Calculated properties

PBE+U run on GdCu6Zn2In4 [#71] finished: calculated gap between filled and empty bands at the mesh's k-points, which can be wider than the band gap (0 if under 0.1 eV) = 0.00 eV
PBE run on Ca4Co5AsP4 [#63] finished: calculated gap between filled and empty bands at the mesh's k-points, which can be wider than the band gap (0 if under 0.1 eV) = 0.00 eV
r2SCAN run on Cs2Ti4Cr2O13 [#12] finished: calculated gap between filled and empty bands at the mesh's k-points, which can be wider than the band gap (0 if under 0.1 eV) = 0.41 eV
PBE run on Co4Mn3Ge6 [Cmm2] finished: calculated gap between filled and empty bands at the mesh's k-points, which can be wider than the band gap (0 if under 0.1 eV) = 0.00 eV
PBE run on Sm2Ni3Si5 [#72] (remark: 4f levels left out) finished: calculated gap between filled and empty bands at the mesh's k-points, which can be wider than the band gap (0 if under 0.1 eV) = 0.00 eV
PBE+U run on CsNiBO3 [#19] finished: calculated gap between filled and empty bands at the mesh's k-points, which can be wider than the band gap (0 if under 0.1 eV) = 3.58 eV
PBE run on Rb3NiSn4 [#59] finished: calculated gap between filled and empty bands at the mesh's k-points, which can be wider than the band gap (0 if under 0.1 eV) = 0.00 eV
PBE+U run on Sr2MnVO5 [#46] finished: calculated gap between filled and empty bands at the mesh's k-points, which can be wider than the band gap (0 if under 0.1 eV) = 0.00 eV
PBE+U run on MgCr3Ni4O12 [Im-3] finished: calculated gap between filled and empty bands at the mesh's k-points, which can be wider than the band gap (0 if under 0.1 eV) = 0.00 eV
PBE+U run on BaPr2MnO5 [#127] (remark: 4f levels left out) finished: calculated gap between filled and empty bands at the mesh's k-points, which can be wider than the band gap (0 if under 0.1 eV) = 1.50 eV
PBE run on Hf6Fe7Ga16 [#139] finished: calculated gap between filled and empty bands at the mesh's k-points, which can be wider than the band gap (0 if under 0.1 eV) = 0.00 eV
PBE+U run on GdNiGeSi2 [P2/m] finished: calculated gap between filled and empty bands at the mesh's k-points, which can be wider than the band gap (0 if under 0.1 eV) = 0.00 eV
PBE run on Er4Dy7Mn4Pb9 [#65] (remark: 4f levels left out) finished: calculated gap between filled and empty bands at the mesh's k-points, which can be wider than the band gap (0 if under 0.1 eV) = 0.00 eV
r2SCAN run on Ba2NiO3F [#129] finished: calculated gap between filled and empty bands at the mesh's k-points, which can be wider than the band gap (0 if under 0.1 eV) = 0.00 eV
PBE run on Cr6Ni16Ge7 [#121] finished: calculated gap between filled and empty bands at the mesh's k-points, which can be wider than the band gap (0 if under 0.1 eV) = 0.00 eV
PBE+U run on Ba3Eu2Nb4O15 [P-3m1] finished: calculated gap between filled and empty bands at the mesh's k-points, which can be wider than the band gap (0 if under 0.1 eV) = 0.85 eV